Computed values

We ran r2SCAN+D3(BJ)-ATM on Au2In3Ir (space group P4/mmm, tetragonal) and found that its volume is 19 Å³ per atom.

When spinel Al2CdO4 (+1.5% shear strain between [110] and [001]) is calculated with BEEF-vdW, the energy relative to the unstrained cell is 0.782 meV/atom and the shear stress is 1.532 GPa.

When Y3Zn (space group P4/mmm, tetragonal) is calculated with r²SCAN, the formation energy is -0.2 eV per atom.

When Co2GaGe (space group Fm-3m, cubic) (+3% biaxial strain in the (001) plane) is calculated with r²SCAN, the volume is 12 Å³ per atom.

When K2CaIBr3 (space group Cm) is calculated with PBEsol, the calculated smallest direct gap is 3.551 eV.

When PbSn (space group R-3m, rhombohedral) (-3% uniaxial strain along [1-100]) is calculated with HSE06, the calculated band gap is 0.0 eV.

We ran r2SCAN+rVV10 on Pb3S2Se3Zn2 (space group R3m, rhombohedral) and found that its volume is 24 Å³ per atom.

We ran rMS-RPBEl on Si7C (space group P-4m2) (at 15 GPa) and found that its density of states within about 0.2 eV of the Fermi level is 0.053 states/eV per atom.

We ran PBEsol on AlCuSe4Si (space group I-4, tetragonal) and found that its formation energy is -0.5 eV per atom.

We ran r²SCAN on Sr2SSe (space group P4/mmm) (-2.25% biaxial strain in the (110) plane) and found that its energy relative to the unstrained cell is 12.89 meV/atom and its mean in-plane stress, positive in tension is -3.218 GPa.

When AgNaSiTe4Zn (space group I-4, tetragonal) is calculated with PBEsol, the calculated smallest direct gap is 1.186 eV.

When ordered Mg0.75Zn0.25Te (space group P-43m, cubic) (+4.5% biaxial strain in the (111) plane) is calculated with HSE06, the calculated band gap is 2.3 eV.

When Ca2MgNSb (space group P4/mmm) is calculated with PBEsol (remark: without LO-TO splitting), the highest zone-center phonon is 448 cm⁻¹.

We ran r²SCAN on CuRh (space group Amm2, orthorhombic) and found that its lattice constant a is 4.340 Å, its lattice constant b is 7.844 Å, its lattice constant c is 4.511 Å, its density is 10.80 g/cm³ and its mean distance to the nearest neighbour is 2.596 Å.

When SrMg2F6 (space group P-31m) is calculated with LDA, the elastic constant C13 is 60.85 GPa, the elastic constant C33 is 95.64 GPa, the elastic constant C44 is 47.97 GPa, the Poisson's ratio (Hill average) is 0.314, the longitudinal speed of sound in a polycrystal is 5.934 km/s and the transverse speed of sound in a polycrystal is 3.092 km/s.

We ran PBEsol on ThCr2Si2-type Co2ScSi2 and found that its phonon-limited resistivity at 300 K is 16 μΩ cm.

When CFe2Ga2Y (space group P4/mmm, tetragonal) (-1.5% biaxial strain in the (001) plane) is calculated with optB88-vdW, the volume is 13 Å³ per atom.

When Cu2Sc3Zr (space group P4/mmm, tetragonal) (+2.4% biaxial strain in the (001) plane) is calculated with HSE06, the calculated band gap is 0.0 eV.

When SSeTe4Zn6 (space group I222, orthorhombic) is calculated with HSE06, the calculated band gap is 1.2 eV.

When ordered Ga0.5Al0.5P0.25Sb0.75 (space group P3m1, trigonal) is calculated with PBEsol, the formation energy is -0.2 eV per atom.

We ran MGGAC on KLuSe2 (space group P-3m1, trigonal) (-2% biaxial strain in the (10-10) plane) and found that its calculated smallest direct gap is 3.350 eV.

We ran PBEsol+SOC on AsCeNi (space group P6_3/mmc, hexagonal) and found that its magnetic moment is 0.2 μB per atom.

We ran r²SCAN on GaMgPt2 (space group I4/mmm, tetragonal) and found that its volume is 15 Å³ per atom.

When TaNb2N (space group C2/m) is calculated with MACE-MPA-0 (machine-learned potential), the shear modulus (Hill average) is 89.01 GPa, the Young's modulus (Hill average) is 239.8 GPa, the Poisson's ratio (Hill average) is 0.347, the longitudinal speed of sound in a polycrystal is 5.974 km/s, the transverse speed of sound in a polycrystal is 2.891 km/s and the elastic Debye temperature is 393.6 K.